Computed values

Within r2SCAN+rVV10, a surface Ta atom (bonded to H and 10 Ta, and to N of the adsorbate; level with the adsorbate-free surface's top heavy atom) beside the adsorbed product of the step NH3 → NH2* + H* (NH3 dissociates at a bond to H) on pristine tantalum (110) substrate (adsorbed at an areal density of 0.81/nm²) (remark: the product may have lower forms) is found to have a bond length Ta-H of 2.06 Å, a shortest bond length Ta-Ta of 2.81 Å, a longest bond length Ta-Ta of 3.28 Å and a bond length Ta-N (to the adsorbate) of 2.31 Å.